First-principles data

| formula | space group | case | method | surface energy [J/m²] |
|---|---|---|---|---|
| tetrataenite (FeNi) | - | (110) surface plane, 7.0 Å film | PBEsol | 2.8 |
| RuNiGe2 | Pmn21 | (100) surface, 7.9 Å film | PBEsol | 1.9 |
| (11-20)-oriented N2SiZn surface | #160 | 9.2 Å film | PBEsol | 1.2 |